gallium monoarsenide, Mn_Ga defect, charge -1, spin 5/2, about Td symmetry, nucleus: Ga with 4 As at 2.44 to 2.46 Å, 8.03 Å from the atom with the most spin, mean of 12 alike; HSE (remark: the isotropic part lacks core polarization); principal ⁶⁹Ga hyperfine value (smallest in size) 1.49 MHz; principal ⁶⁹Ga hyperfine value (middle in size) 1.49 MHz; principal ⁶⁹Ga hyperfine value (largest in size) 1.71 MHz
gallium mononitride, nearest-neighbor Ca_Ga–In_Ga pair, charge 0, spin 1/2, about C1 symmetry, nucleus: Ga with 4 N at 1.92 to 1.98 Å, 1.98 Å from the atom with the most spin; HSE (remark: the isotropic part lacks core polarization); principal ⁶⁹Ga hyperfine value (smallest in size) -77.5 MHz; principal ⁶⁹Ga hyperfine value (middle in size) -81.3 MHz; principal ⁶⁹Ga hyperfine value (largest in size) -85.6 MHz
β-gallium sesquioxide [C2/m], Se_O defect, charge +1, spin 1/2, on the O site with 3 Ga at a mean 1.91 Å, about C1 symmetry, nucleus: Ga with 4 O at 1.82 to 1.88 Å, 2.99 Å from the atom with the most spin; HSE (remark: this charge is never the stable one; the isotropic part lacks core polarization); principal ⁶⁹Ga hyperfine value (smallest in size) -32.8 MHz; principal ⁶⁹Ga hyperfine value (middle in size) -34.0 MHz; principal ⁶⁹Ga hyperfine value (largest in size) -35.8 MHz